Computed values

## WTiO4(100) [P21212, no. 18], 9.3 Å slab
HSEsol results
EA: 5.2 eV

## GeSi4 [I41/amd], (101) surface, 11.5 Å film, hydrogen-capped
DFT (PBEsol) results
EA: 3.7 eV

## GaAl3P3As(11-20) [P3m1, no. 156], 9.7 Å slab
r2SCAN+D4 results
EA: 3.8 eV

## PbSnO3 [R-3], (11-20) surface, 5.5 Å film
DFT (PBEsol) results
EA: 3.7 eV

## InAl2P2As(10-10) [P63mc, no. 186], 3.5 Å slab
DFT (r2SCAN) results
EA: 3.0 eV

## AgBiF4(101) [P4/mmm, no. 123], 9.8 Å slab
DFT (PBEsol) results
EA: 4.2 eV

## NbAsO5 [P4/n], (100) surface, 9.9 Å film
HSE12+SOC results
EA: 4.8 eV

## CdHg2Zn2Se5(100) [I-4m2, no. 119], 6.3 Å slab
DFT-LDA results
EA: 4.5 eV

## Mg2SnSiAs4(100) [I-4, no. 82], 6.0 Å slab
HISS results
EA: 3.8 eV

## PdN2O6 [P21/c], sheet, 2 layers
r2SCAN+rVV10 results
EA: 5.4 eV

## CaTl2Br4(100) [C2/m, no. 12], 18.3 Å slab
HISS results
EA: 2.5 eV

## Cs2BaI4(001) [C2/m, no. 12], 9.3 Å slab
DFT-LDA results
EA: 2.3 eV

## AsSe2 [C2/m, no. 12], nanosheet, layer count 1
r2SCAN+rVV10 results
EA: 4.1 eV

## ZrSnS2Se2 [C2/m, no. 12], nanosheet, 3 layers thick
HSE06+D3 results
EA: 6.1 eV

## BiNbO4 (bismuth niobate) [C2/c, no. 15], (010) slab, 11.2 Å slab
r2SCAN+D3(BJ)-ATM results
EA: 4.5 eV

## SnZnSeTe, nanosheet
WC results
remark: doubtful
EA: 4.6 eV